Calculated properties

1. 1T-tin diselenide, two-dimensional structure, layer count 4: r2SCAN+D3(BJ) ionization energy 6.29 eV
2. Cd2SrAs2 (0001) in P-3m1, 14.7 Å slab: PBE+D3 ionization energy 4.11 eV
3. Sn4PbSe5 (1 1 0) in I4/mmm, 6.0 Å slab: LDA ionization energy 4.18 eV
4. GeMg2Se3 (11-20) in P-3m1, 7.9 Å slab: PBEsol ionization energy 4.78 eV
5. LiCaAlF6 (LiCAF) in P312, (11-20) surface plane, 10.0 Å slab: PBEsol ionization energy 8.52 eV
6. SnSSe (1 1 0) in I41md, 7.9 Å slab: LDA ionization energy 5.95 eV
7. Pb2SSe in R-3m, (11-20) surface, 4.3 Å film: PBEsol ionization energy 4.86 eV
8. SC16 gallium arsenide (1 1 0), 9.7 Å slab: HSE06 ionization energy 4.99 eV; vs observed: GaAs (F-43m): ionisation energy = 5.4 eV (single crystal, (110) face, cleaved surface, photoelectric yield spectra)
9. rock-salt yttrium nitride (0 0 1), 22.1 Å slab: HSE06@PBE ionization energy 3.95 eV
10. Cd2P3I (0 0 1) in C2/c, 3.7 Å slab: PBEsol ionization energy 4.91 eV
11. WSe2 (tungsten diselenide), two-dimensional structure: PBE ionization energy 5.11 eV
12. zircon (ZrSiO4), (1 1 0) surface plane, 7.0 Å slab: PBE0@PBE ionization energy 9.41 eV
13. ordered ZnS0.75Se0.25 (0 1 0) in Cm, 7.8 Å slab: LDA ionization energy 6.27 eV
14. HgBe3S2Se2 (11-20) in R3m, 5.5 Å slab: PBEsol ionization energy 5.74 eV
15. ordered In0.6Al0.4P (11-20) in R3m, 4.1 Å slab: PBE ionization energy 5.69 eV
16. C (carbon), substitutional Si dopant in a sheet, substituted fraction x = 1/32: PBE+D3(BJ) (remark: doubtful) ionization energy 4.52 eV